Computed values

compound & symmetry & system & functional & remark & formation energy [eV/atom] \\
\hline
orthorhombic CoNi3Ge2Si2 & Pmm2, orthorhombic & - & LDA & doubtful: it includes the strain energy of another functional's geometry & -0.31 \\
HgZnTe2 & P-4m2 & - & PBE+D3 & - & -0.23 \\
orthorhombic InBSb2 & Pmma, orthorhombic & - & LDA & - & 0.53 \\
rhombohedral TiMo & R-3m, rhombohedral & - & r2SCAN & - & 0.20 \\
hexagonal titanium arsenide (TiAs) & P6_3/mmc, hexagonal & started as P63/mmc & PBE & - & -0.93 \\
monoclinic In2AlGaN4 & Pm, monoclinic & - & PET-OMat-S (machine-learned potential) & - & -0.42 \\
hexagonal Lu2NiSi3 & P-6m2, hexagonal & - & r2SCAN & doubtful: it includes the strain energy of another functional's geometry & -0.66 \\
BaSc2SnO6 & R32 & - & MACE-MPA-0+D3(BJ) (machine-learned potential) & - & -2.87 \\
monoclinic Zn2ScAl3O8 & Cm, monoclinic & - & PBEsol & - & -2.58 \\
tetragonal Na3SeS2 & P4/mmm, tetragonal & - & MACE-MPA-0 (machine-learned potential) & - & -0.61 \\
orthorhombic AlGaN2 & Pmma, orthorhombic & - & rev-vdW-DF2 & - & -0.61 \\
BaAl2ZrO6 & R32 & - & PBEsol & - & -2.97 \\
rhombohedral SrAl2HfO6 & R32, rhombohedral & - & PBEsol & - & -3.11 \\
hexagonal Tl3Cl2Br & P-6m2, hexagonal & - & PBE & - & -0.99 \\
B2 WMo & Pm-3m & started as P4/mmm & PBEsol & - & -0.01 \\
tetragonal La2Ag2Ge3O10 & I4/mmm, tetragonal & - & MACE-MPA-0+D3(BJ) (machine-learned potential) & - & -2.10 \\